Ag₂Mn (P4/nmm); r2SCAN meta-GGA (remark: not the ground state); calculated band gap E_g: 0.00 eV
Hg₂CdMg₃Te₆ (C2/m); HLE17; electron band mass: 0.16 m0
Ga₄NAs₂Bi (I-42m); PET-OMat-S (machine-learned potential); E_form: -0.14 eV atom⁻¹
ferroelectric TaLiO₃ (R3c), +0.8% biaxial strain in the (10-10) plane; GGA-PBEsol; static relative permittivity: 41.2 [measured: unstrained TaLiO3 (R3c): static permittivity 46 (298 K)]
Ga₆PAs₅ (C222), on the lattice of Al6PAs5; B1WC; calculated smallest direct gap: 1.384 eV
CuZnP₂O₇ (P1); HISS; mean atomic volume: 10.9 A^3/atom
ZrHf₃N₂S₂ (P3m1), on the lattice of Hf3ZrC2S2; HSE06 hybrid DFT; calculated band gap E_g: 0.00 eV
SnTi₂ZrS₈ (P2/m), +1.5% biaxial strain in the (001) plane, other dimensions held; HSE12s; calculated band gap E_g: 0.68 eV
Mn₂NiSr (R3m); HSE06 hybrid DFT (remark: not the ground state); lowest q = 0 optical phonon frequency ν_opt (minus sign if imaginary): 71.19 cm^-1
ZnNaAsO₄ (I-4), +2% uniaxial strain along [100], other dimensions held; HSEsol; calculated band gap E_g: 4.85 eV
GaHgI₄ (P-1); rVV10; bulk modulus B: 14 GPa
BiNO₂F₆ (Cmmm), at 3 GPa; HSE06+D3; mean atomic volume: 12.9 A^3/atom
Si₂S₃O (C2), +3% biaxial strain in the (010) plane, other dimensions held; r2SCAN meta-GGA (remark: without LO-TO splitting); highest phonon wavenumber at q = 0 (without LO–TO splitting): 948 cm^-1
Na₂CsSbSe₃S (Cm); GGA-PBEsol; mean atomic volume: 31.8 A^3/atom
Zn₂HgCdTe₃Se (Cm); HSE06 hybrid DFT; largest normal-mode wavenumber at the simulation cell's Brillouin-zone center: 189.9 cm^-1; energy of mixing ΔE_mix (reference states: CdHgZn₂Te₄ and CdHgZn₂Se₄, both in space group Cm): 10.46 meV per atom
W₃Ge₄Si₂ (C222); DFT-LDA (remark: doubtful: it includes the strain energy of another functional's geometry); E_form: -0.03 eV atom⁻¹